{"compound": "SnPb2S3", "space_group": "I4/mmm", "system": "(110) surface, 6.0 Å film", "method": "GGA-PBE", "electron affinity [eV]": 2.91}